Cu2 Ge1 Hg1 S2 Se2 [Fmm2] by r2SCAN -> nearest neighbours (Ge–S) 2.27 Å, nearest neighbours (Cu–S) 2.29 Å, nearest neighbours (Ge–Se) 2.39 Å, nearest neighbours (Hg–S) 2.62 Å
Ba4ZrAs4 [P42/nmc] by r2SCAN+rVV10 (remark: without LO-TO splitting) -> highest zone-center phonon 257 cm⁻¹